Al2O3 layer on the (0001) surface of Al0.25Ga0.75N, Ga atom (bonded to 3 N at 1.87 to 1.90 Å; 2.2 Å from the defect's centre; 1.3 Å into the Al0.25Ga0.75N from the interface at the Ga face (0001) of Al0.25Ga0.75N) at an O vacancy (charge +2; 0.8 Å into the amorphous Al2O3 from the interface at the Ga face (0001) of Al0.25Ga0.75N) in a stack by HSE06 (remark: one small model of the interface; the glass has partly ordered) → q_IAO(Ga) in the ground state 0.93 e
epitaxial Al0.25Ga0.75N on GaN(0001) with no misfit strain relaxation, Ga atom (bonded to 1 H at 1.83 Å and 4 N at 1.98 to 2.03 Å; bonded to the added H; 6.1 Å into the Al0.25Ga0.75N from the interface at the N face (000-1) of GaN) at interstitial H (charge -1; 5.4 Å into the Al0.25Ga0.75N from the interface at the N face (000-1) of GaN) in a stack by HSE06 (remark: one small model of the interface; the alloy is an ordered stand-in) → q_IAO(Ga) in the ground state 0.82 e